Calculated properties

r2SCAN+rVV10 gives CaYCuI6 in C2 a volume per atom of 41 Å^3/atom.

DFT-PBE predicts that F–Si(NH)–CH2–Si–F dimers at +0.5% strain has a strain and steric energy of 1.07 eV per dimer and an ionisation energy I of 5.17 eV.

DD-r2SCANH with spin-orbit coupling predicts that NaCu3TiSe4 in P-43m has a calculated VBM–CBM gap of 2.6 eV.

r2SCAN ΔSCF with a full core hole predicts that the Si(NH)–O–Si dimer capped with H2N on the left and F on the right (+0.5% strain) has a left-atom Si 2p core level shift of 1.64 eV and a ΔBE(Si 2p, right atom) of 1.99 eV.